DFT results

| formula | case | functional | remark | quadrupole coupling C_Q of ⁷¹Ga [MHz] |
|---|---|---|---|---|
| a-InGaZnO4 at a low density of 4.75 g/cm³ | Ga atom (bonded to 4 O; 3.48 Å from the defect) at an O vacancy holding one H (charge -1; as H on metal; the missing O was bonded to 1 In, 1 Ga and 2 Zn; nearest metals Zn at 1.7 Å, Ga at 2.0 Å, Zn at 2.3 Å, In at 2.5 Å and Zn at 3.2 Å) | LAK on r2SCAN geometries | such values missed their lab check; a learned potential made the glass; it may ionize in a larger cell; metals trap two of the electrons, and in HSE06 such forms are almost never as stable as charge +1 | 25.8 |